Q: What does r²SCAN give for an In atom (bonded to 6 O; 2.59 Å from the defect) at interstitial H (charge +1; as a hydroxyl; nearest metals Zn at 2.2 Å, In at 2.6 Å, Ga at 2.7 Å, In at 2.8 Å and Ga at 2.9 Å) in InGaZnO4 with an amorphous structure (remark: such values missed their lab check, which had only other elements; a learned potential made the glass)?
A: The ¹¹⁵In NQCC (C_Q) is -248 MHz and the electric field gradient asymmetry parameter is 0.48.